DFT results

Q: What does DFT-r2SCAN give for a Ga atom (bonded to 4 O; 3.10 Å from the defect) at an O vacancy holding two H (charge +2; as one H on metal and a hydroxyl; the missing O was bonded to 3 Ga; nearest metals Ga at 1.8 Å, Ga at 1.8 Å, Ga at 2.6 Å, Ga at 3.1 Å and Ga at 3.5 Å) in Ga2O3 with an amorphous structure (remark: not checked against measurements; a learned potential made the glass; without the cell's charged background, about 0.2 eV higher per unit of positive charge; with the core hole its sign may differ)?
A: The initial-state Ga 1s binding-energy shift (relative to its element's mean in the defect-free film) is 0.30 eV and the initial-state Ga 1s binding-energy shift (relative to the same atom without the defect) is 0.17 eV.

Task: estimate the DFT-r2SCAN result for a Ga atom (neighbours O at 1.83, 1.86, 1.87 and 1.93 Å; nearest metal Zn at 2.96 Å; 3.72 Å from the defect) at an O vacancy (charge +2; the missing O was bonded to 1 In and 2 Ga; nearest metals Ga at 1.9 Å, Ga at 2.0 Å, In at 2.6 Å, In at 3.0 Å and Zn at 3.5 Å) in low-density non-crystalline InGaZnO4 (mass density 5.24 g/cm³) (remark: not checked against measurements; a learned potential made the glass; without the cell's charged background, about 0.2 eV higher per unit of positive charge; with the core hole its sign may differ).
Answer: initial-state Ga 1s binding-energy shift (relative to its element's mean in the defect-free film) 0.66 eV and initial-state Ga 1s binding-energy shift (relative to the same atom without the defect) 0.78 eV

Q: What does DFT-r2SCAN give for a Ga atom (neighbours O at 1.84, 1.87, 1.89, 1.94 and 2.10 Å; nearest metal Ga at 2.84 Å) in amorphous In-Ga mixed oxide with a molar In-to-Ga ratio of 1:5 (pristine structure from quench run 1) (remark: not checked against measurements; a learned potential made the glass)?
A: The initial-state Ga 1s binding-energy shift (relative to its element's mean in the defect-free film) is -0.49 eV.

Q: What does DFT-r2SCAN give for a Ga atom (with a share of the trapped electrons; neighbours O at 1.88, 2.01 and 2.04 Å; nearest metal Ga at 2.52 Å; 1.55 Å from the defect) at an O vacancy (charge 0; the missing O was bonded to 3 Ga; nearest metals Ga at 1.5 Å, Ga at 1.7 Å, Ga at 2.6 Å, Ga at 3.4 Å and Zn at 3.4 Å) in amorphous In-Ga-Zn oxide (In:Ga:Zn = 1:2:1) (remark: not checked against measurements; a learned potential made the glass; with the core hole its sign may differ)?
A: The initial-state Ga 1s binding-energy shift (relative to its element's mean in the defect-free film) is 0.43 eV and the initial-state Ga 1s binding-energy shift (relative to the same atom without the defect) is 0.12 eV.